## trigonal AlSiO₃ in P-31m, (0001) plane strained biaxially by +0.5%
DFT-HSE06 results
volume: 10.8 Å³ per atom

## Nb5Ni in P4/mmm
rSCAN results
density of states within about 0.2 eV of the Fermi level: 1.149 states/eV per atom

## KTaO3 in Pm-3m, +1% biaxial strain in the (110) plane
LMBJ results
remark: doubtful
hole mass (harmonic mean over directions): 1.786 m_e

## InGa7Se7S in P3m1
rev-vdW-DF2 results
volume: 25.1 Å³ per atom

## A15 Nb3Si in Pm-3n
PBEsol+DMFT results
largest lasting moment of a d shell in the paramagnet: 0.150 μB
largest instantaneous moment of a d shell: 1.727 μB
mass enhancement of the quasiparticles: 1.115

## triclinic NO₂ in P-1, at p = 4.5 GPa
DFT (LDA) results
bulk modulus: 44 GPa
measured: NO2 (ionic nitrosonium nitrate): bulk modulus = 45 GPa (zero-pressure value from equation of state)

## cubic antiperovskite Ca₃GeO in Pm-3m, at p = 1 GPa
DFT-HSE06 results
onset of strong absorption (10 per μm): 1.429 eV
reflectance at 589 nm: 32.39 %
refractive index at 589 nm: 3.262
extinction coefficient at 589 nm: 1.065
refractive index at 193 nm: 0.920
extinction coefficient at 193 nm: 1.529

## orthorhombic RuPd₃Ir₂Si₃ in Amm2
DFT-PBEsol results
remark: without LO-TO splitting
top optical phonon: 406 cm⁻¹

## SbNi8CuSn2 in P3m1
AM05 results
calculated band gap: 0.00 eV

## YSb in P4/mmm
DFT-HSE06 results
remark: doubtful: it relaxed to a cell whose proportions differ from the given one's by over 8%
density of states within about 0.2 eV of the Fermi level: 0.342 states/eV per atom
mean Fermi velocity: 4.761 10⁵ m/s

## hexagonal C₃Si₃N₈ in P-6
PET-OMAD-S (machine-learned potential) results
energy of formation: -0.26 eV per atom

## tetragonal RuCo₂NiAl₄ in P4/mmm
DFT-r2SCAN results
remark: doubtful
lowest optical phonon at the zone centre (negative if imaginary): 173.0 cm⁻¹

## tetragonal MnFe₄Al₃ in P4/mmm, under uniaxial strain of +2% in the [001] direction, other dimensions fixed
DFT-HSE06 results
net moment: 1.87 μB per atom

## tetragonal MgLi₂SiS₄ in I-42m
N12 results
volume: 19.4 Å³ per atom

## cubic Y₂AuMg in Fm-3m
DFT-r2SCAN results
volume: 24.7 Å³ per atom

## rhombohedral Sr₃RuS₆ in R-3c
PBEsol+DMFT results
largest lasting moment of a d shell in the paramagnet: 0.385 μB
largest instantaneous moment of a d shell: 1.603 μB
mass enhancement of the quasiparticles: 1.198